First-principles data

crystal; space group; system; method; change in the relaxation volume on pairing [Å³]; largest displacement of a host atom [Å]; Bader charge of Mo [e]; shortest Mo-Ru distance [Å]; displacement of Mo off the lattice site [Å]; Bader charge of F [e]
hexagonal Ru; P6₃/mmc; defect pair of molybdenum and off-center fluorine, each replacing one ruthenium atom,, 96-site supercell, 3.43 Å apart, on lattice sites 3.79 Å apart, sharing 2 host neighbours, F beside 3 Ru; r2SCAN; -0.1; 0.05; 0.80; 2.65; 0.01; -0.68